Simulation summary

formula; space group; case; method; remark; result
4H-SiC; P63mc; interstitial C next to interstitial F, 4H polytype, charge -3; r2SCAN meta-GGA; -; "Bader charge on a single Si atom at 2.7 Å from the defect centre 2.77 e; Bader charge on a single Si atom at 2.8 Å from the defect centre 2.76 e; Bader charge on a single Si atom at 2.9 Å from the defect centre 2.75 e; Bader charge on a single C atom at 2.9 Å from the defect centre -2.70 e; average net Bader charge of 2 carbon atoms at a distance of 3.0 Å from the defect centre -2.71 e; Bader charge on a single Si atom at 3.0 Å from the defect centre 2.70 e"
α-cristobalite SiO2(101) at a surface fluorine coverage of 4.9 nm⁻²; -; "surface Si atom (bonded to 3 O, and to N of the adsorbate; 1.8 Å below the adsorbate-free surface's top heavy atom) beside reacted Zr(NMe2)4 (split into C6H18FN3Zr (with F from the slab, on O and Si) and C2H6N (on Si)), coverage 0.61 per nm²"; r2SCAN on r2SCAN+rVV10 geometries; other products may be lower; "ground-state QTAIM charge of Si 3.19 e; final-state Bader charge of Si, including the core-hole charge 3.38 e"
clean Ge(100)-p(2×2) with buckled dimers; -; Si atom (bonded to H and 3 C) of intact adsorbed SiHMe3, coverage 0.78 per nm²; r2SCAN on r2SCAN+rVV10 geometries; -; "ground-state QTAIM charge of Si 2.73 e; final-state Bader charge of Si, including the core-hole charge 1.66 e; core-hole-induced increase in the adsorbate's Bader electron count (overestimates CT) 0.27"
clean C54-TiSi2(001); -; "surface Si atom (bonded to 2 Si and 2 Ti, and to C of the adsorbate; level with the adsorbate-free surface's top heavy atom; one of 2 alike) beside reacted CF (split into C (on Si and Ti) and F (on Ti)), coverage 0.64 per nm²"; r2SCAN on r2SCAN+rVV10 geometries; "the thin slab distorts; the surface is metastable, as it has a lower form; other products may be lower"; "ground-state QTAIM charge of Si 0.57 e; final-state Bader charge of Si, including the core-hole charge -0.18 e"
zinc-blende GaAs; F-43m; pair made of a Zn-for-Ga substitution and a Si-for-Ga substitution (Zn_Ga–Si_Ga), charge 0, atom: Si with 4 As at 2.37 to 2.40 Å, part of the defect; r2SCAN meta-GGA; -; Si Bader charge q (ground state) 1.17 e
Si0.5Ge0.5(100)(2×1) surface with one chlorine atom bonded to each end of every dimer; -; "surface Si atom (bonded to 2 Si and Ge, and to Cl of the adsorbate; 3.4 Å below the adsorbate-free surface's top heavy atom) beside reacted Cl2 (split into 2 × Cl (on Si)), coverage 0.82 per nm²"; r2SCAN on r2SCAN+rVV10 geometries; "one random arrangement of the alloy; other products may be lower"; "ground-state QTAIM charge of Si 0.66 e; final-state Bader charge of Si, including the core-hole charge -0.36 e"
clean β-Si3N4(0001) slab; -; "surface Si atom (bonded to 3 N, and to C of the adsorbate; 0.2 Å below the adsorbate-free surface's top heavy atom) beside reacted Ta(NMe2)5 (split into C8H23N4Ta (on N and Si), H (on N) and C2H6N (on Si)), coverage 0.67 per nm²"; r2SCAN on r2SCAN+rVV10 geometries; "the surface is metastable, as it has a lower form; other products may be lower"; "ground-state QTAIM charge of Si 2.99 e; final-state Bader charge of Si, including the core-hole charge 2.68 e"
bare monoclinic HfO2(-111); -; "Si atom (in SiH3; bonded to 3 H, and to O of the surface) of reacted SiH3Cl (split into SiH3 (on O) and Cl (on Hf)), coverage 0.76 per nm²"; r2SCAN on r2SCAN+rVV10 geometries; other products may be lower; "ground-state QTAIM charge of Si 2.77 e; final-state Bader charge of Si, including the core-hole charge 2.15 e; core-hole-induced increase in the adsorbate's Bader electron count (overestimates CT) 0.30"